Formula	Method	Remark	Result
largely disordered OsZr on amorphous ZrO2	r2SCAN	a learned potential made the glass	Φm of the separated electrode 3.449 eV; rigid work of separation 4.541 J/m^2
C2/c tantalum pentoxide (111) on Im-3m tungsten (100)	r²SCAN+rVV10	an idealized interface; this method failed its lab check	clamped-ion interfacial 1/C -2.4 m²/F; ΔEOT (frozen ions) -0.8 Å
nickel (001) in contact with orthorhombic perovskite-type lanthanum scandate (001)	r²SCAN+rVV10 with HSE06 band edges	-	ΦBn 2.28 eV
P-6m2 tantalum nitride (10-10) on F-43m SiGe (110)	r²SCAN+rVV10	-	d_min (film–substrate) 1.79 Å; interface dipole potential 1.20 eV
film of crystalline NbTiC2 on amorphous zirconia, with 7 O/nm² at the interface	r2SCAN	a learned potential made the glass; this method failed its lab check	effective work function 3.890 eV
amorphous Ge0.6Zr0.4O2 on gallium nitride	r²SCAN with hybrid band edges	a learned potential made the glass; this method failed a lab check: barrier for electrons	ΔEc (Ge0.6Zr0.4O2 relative to GaN) 1.513 eV
P6_3mc lead iodide (0001) on P4_2/mnm tin dioxide (100)	r²SCAN+rVV10	-	work of interfacial separation 0.19 J/m^2; d_min (film–substrate) 3.17 Å; interface dipole potential -0.27 eV
P-6m2 tantalum nitride (11-20) on Pnma strontium zinc oxide (001)	r²SCAN+rVV10	-	d_min (film–substrate) 1.89 Å; interface dipole potential 1.44 eV
I4/mcm titanium diantimonide (101) on P-3m1 CaMg2As2 (10-11)	r²SCAN+rVV10	this method failed a lab check: work of separation	work of interfacial separation 0.67 J/m^2
Pa-3 palladium diarsenide (100) on P6_3mc aluminum nitride (10-10)	r²SCAN+rVV10	-	d_min (film–substrate) 1.93 Å; interface dipole potential 1.08 eV
Fd-3m SrPd2 (100) on top of Cmc2_1 potassium triselenide (010)	r²SCAN+rVV10 with HSE06 band edges	this method failed a lab check: a barrier's change between two metals on one substrate	ΦBn 0.14 eV; ΦBp 1.34 eV
Fd-3m lanthanum hafnate (110) deposited on P2/c indium tantalate (110)	r²SCAN+rVV10 with HSE06 band edges	-	hole barrier from La2Hf2O7 into InTaO4 0.44 eV; electron barrier from InTaO4 into La2Hf2O7 0.99 eV
P6_3/mcm Zr5Al3C (10-10) on Fm-3m scandium antimonide (100)	r²SCAN+rVV10	-	work of interfacial separation 1.74 J/m^2; d_min (film–substrate) 2.59 Å; work function difference (Zr5Al3C minus ScSb) 0.30 eV
film of crystalline AlW on amorphous hafnium oxide, with 4.5 O/nm² at the interface	r2SCAN	a learned potential made the glass	Φm of the separated electrode 4.993 eV; rigid work of separation 3.173 J/m^2
AlGaN2 (0001) contacted by Sc5Sn3	r²SCAN with HSE06 band edges	this method failed its lab check	ΦBn 1.79 eV; ΦBp 2.39 eV
gallium antimonide–In0.5Al0.0625Ga0.4375Sb heterointerface (substrate: GaSb(001))	HSE06 + SOC	-	electron barrier from GaSb into In0.5Al0.0625Ga0.4375Sb -0.065 eV; hole barrier from GaSb into In0.5Al0.0625Ga0.4375Sb -0.128 eV; computed Eg(GaSb) 0.589 eV; computed Eg(In0.5Al0.0625Ga0.4375Sb) 0.396 eV